Calculations on O replacing C in 3C-silicon carbide (minimum-energy configuration at every charge state) with DD-r2SCAN (remark: not checked against measurements) yield an elastic dipole P at charge +2, Fermi level at the valence band maximum, with P_ij = P δ_ij (positive for expansion of the host) of -2.4 eV.
Calculations on a Si self-interstitial in silicon (minimum-energy configuration at every charge state) with DD-r2SCAN yield an elastic dipole P at charge +2, Fermi level at the valence band maximum, with P_ij = P δ_ij (positive for expansion of the host) of 7.4 eV.
Calculations on a vacancy of Ag in Ag (Fm-3m) (in the lowest form on its migration path) with RPBE (remark: the same calculation in PBEsol missed its lab check) yield a principal value of the isotropic elastic dipole tensor, P (positive = expansive) of -2.2 eV.
Calculations on a Co substitutional in rhodium with RPBE (remark: the same calculation in PBEsol missed its lab check) yield a principal value of the isotropic elastic dipole tensor, P (positive = expansive) of -3.2 eV.
Calculations on Zn on C's site in C (Fd-3m) (in its lowest form at each charge) with HSE06 yield an elastic dipole P at charge -2, Fermi level at the valence band maximum, with P_ij = P δ_ij (positive for expansion of the host) of 30.9 eV.
With HSE06, we obtain for interstitial Ti in diamond-cubic Ge (Fd-3m) (in its lowest form at each charge) an elastic dipole P at charge +1, Fermi level at the valence band maximum, with P_ij = P δ_ij (positive for expansion of the host) of 5.9 eV.
Calculations on a vacancy on the Si sublattice in CaF2-type nickel disilicide with r²SCAN (remark: not checked against measurements) yield a principal value of the isotropic elastic dipole tensor, P (positive = expansive) of -8.8 eV.
Calculations on interstitial O in MgO (Fm-3m) (in its lowest form at each charge) with r²SCAN (remark: not checked against measurements) yield an elastic dipole P at charge -2, Fermi level at the valence band maximum, with P_ij = P δ_ij (positive for expansion of the host) of 29.7 eV.
With PBEsol, we obtain for a Si substitutional in niobium (remark: this method missed its lab check) a principal value of the isotropic elastic dipole tensor, P (positive = expansive) of -6.1 eV.
Calculations on W in an interstitial position in zincblende Si₀.₅Ge₀.₅ (ordered alloy, ground-state structure in each charge state) with HSE06 (remark: not checked against measurements) yield an isotropic elastic dipole in charge state 0 (positive for lattice expansion) of 2.3 eV.
Calculations on Cd replacing Ti in rocksalt titanium carbide (Fm3̄m, no. 225) with r²SCAN (remark: not checked against measurements) yield a principal value of the isotropic elastic dipole tensor, P (positive = expansive) of 11.5 eV.
With RPBE, we obtain for Rh replacing Al in beta-nickel monoaluminide (remark: not checked against measurements) a principal value of the isotropic elastic dipole tensor, P (positive = expansive) of 1.5 eV.